Computed values

Within HSE06@PBE, Zn2Mg2SSe3 [Pm, monoclinic] (at the lattice parameters of Cd2Zn2SSe3) is found to have a computed bandgap of 2.57 eV. Within SevenNet-l3i5 (machine-learned potential), Mg2ZrSnO6 [P4/mmm] is found to have a Voigt–Reuss–Hill shear modulus of 62.75 GPa, a modulus of elasticity (Hill average) of 166.3 GPa, an elastic modulus C11 of 241.9 GPa, an elastic modulus C12 of 160.0 GPa, an elastic modulus C13 of 84.85 GPa and an elastic modulus C33 of 286.4 GPa. SnSi4C5 [I-4m2, tetragonal] (sheared by +1.12% between the [110] and [001] axes) was studied in GFN1-xTB (tight binding), where its reciprocal of the direction-averaged inverse hole effective mass equals 0.791 m_e, its strain-induced change in total energy equals 0.649 meV/atom and its shear stress equals 1.589 GPa. Within LDA (VWN), CdCl2-type CoCl2 (ε_[11-20] = -0.8%, uniaxial) is found to have a magnetization M of 1.00 μ_B/atom. Si3P4 [P63/m, hexagonal] was studied in revPBE+D3(BJ) (remark: doubtful: it includes the strain energy of another functional's geometry), where its relative energy vs. the I-43d polymorph equals 106.2 meV/atom. VTl2CS [P-6m2, hexagonal] was studied in r²SCAN (remark: doubtful: it includes the strain energy of another functional's geometry), where its formation energy from the elements equals 0.14 eV/atom. Within PET-MAD-S 1.6 (machine-learned potential), B2 GaCo [Pm-3m, cubic] (uniaxial [111] strain of +1.6%, laterally clamped) is found to have a lowest optical phonon frequency at Γ (imaginary shown as negative) of 222.2 cm-1. Within PBE, IrCoSi4 [R-3m] is found to have a density ρ of 7.086 g/cm3, a mean nearest-neighbour distance of 2.333 Å, a lattice parameter along the a axis of 3.874 Å, a c-axis lattice parameter of 19.66 Å and an Ir-site bond length averaged over the 8 nearest neighbours of 2.470 Å. TiSnPb2O6 [Pm, monoclinic] was studied in PBEsol+U, where its V/N equals 13.2 A^3/atom. Within r²SCAN, Pt2ZnCdF12 [P-1, triclinic] (remark: doubtful: it includes the strain energy of another functional's geometry) is found to have a formation energy from the elements of -1.91 eV/atom. Zn5MgO6 [P31m, trigonal] (-0.75% biaxial strain parallel to (0001)) was studied in PBE, where its V/N equals 12.3 A^3/atom. Ag4V2O7 [P-3m1] was studied in PBE, where its reciprocal of the direction-averaged inverse hole effective mass equals 1.866 m_e.